low-density a-InGaZnO4 (ρ = 5.53 g/cm³), O atom (bonded to 2 In, 1 Ga and 1 Zn; 3.31 Å from the defect) at an O vacancy (charge +2; the missing O was bonded to 1 In, 1 Ga and 2 Zn; nearest metals Ga at 2.4 Å, In at 2.5 Å, Zn at 2.5 Å, Zn at 2.8 Å and Ga at 3.2 Å)
functional: LAK on r2SCAN geometries
remark: such values missed their lab check; a learned potential made the glass
electric quadrupole coupling constant C_Q of the O-17 nucleus: 2.64 MHz